- Fe3CrSb4 (space group P-3m1), (10-10) surface, film 6.8 angstroms in thickness: HSE06 hybrid DFT (remark: doubtful: it includes the strain energy of another functional's geometry) surface energy 0.5 J/m²
- high-pressure clinoenstatite (MgSiO3), H atom occupying an O lattice site (4-fold site), 1 out of 24: r²SCAN+D3(BJ) net spin moment of the cell 1 μB, largest spin moment on one atom 0.128 μB
- Cr3GaN (space group R-3m), Cd substituting for Ga, 1 in 7: r2SCAN meta-GGA density of states within about 0.4 eV of the Fermi level 0.940 states/eV per atom
- In2AgAsS2 (space group I-4m2), Se atom occupying an As lattice site, 1 out of 5: HSE06 hybrid DFT calculated widest gap near the Fermi level 0.668 eV, calculated gap between filled and empty levels 0.000 eV
- NiRb4O4 (space group C2/m): r2SCAN meta-GGA energy of formation -1.2 eV per atom
- Ni2Pt (space group C2/m), (100) surface, film 7.7 angstroms in thickness: r2SCAN meta-GGA work function 4.5 eV
- OsBiSe (space group P21/c), (100) surface, 12.0 Å film: LAK (remark: doubtful: it includes the strain energy of another functional's geometry) surface energy 0.8 J/m²
- InAuMg2 (space group P4/mmm), neutral B in an interstitial position, 32-atom host supercell: optB88-vdW density of states within about 0.4 eV of the Fermi level 0.335 states/eV per atom
- Sr2Ni4GeSi (space group P-3m1), neutral Ni vacancy (next to 3 Ge and 3 Ni), 32-atom cell: DFT (PBEsol) density of states within about 0.4 eV of the Fermi level 0.601 states/eV per atom
- MoMn2Al (space group P4/mmm): r2SCAN meta-GGA (remark: doubtful) bulk modulus 120 GPa
- orthorhombic LuFeO3 (space group Pnma), (100) surface, 11.0 Å film: HSE12s electron affinity 3.2 eV
- SnNaBr3 (space group Cmc21), freestanding sheet, N = 2 layers: r²SCAN+rVV10 hole mass (harmonic mean over directions) 1.010 m_e